* amorphous SiO2 with 4.1 OH per nm², pentakis(dimethylamido)tantalum adsorbed on a full inhibitor layer of bis(dimethylamino)dimethylsilane (bound by SiMe2(NMe2)2 + H* → SiC4H12N* + C2H7N; 2.1 per nm²), less one molecule per cell,, 1.45 nm² cell: transition-state theory on ωB97M-V//r2SCAN+rVV10 (remark: not checked against measurements; one patch of a glass that a learned potential made; the reference layer relaxed to a lower form; the slab has a lower form; with estimated vibrations) Arrhenius E_des for intact molecular desorption at 250 °C 0.85 eV, log10 k_des (k_des in s⁻¹) for desorption of the intact molecule at 150 °C 9.5, log10 k_des (k_des in s⁻¹) for desorption of the intact molecule at 250 °C 11.4, log10 k_des (k_des in s⁻¹) for desorption of the intact molecule at 350 °C 12.7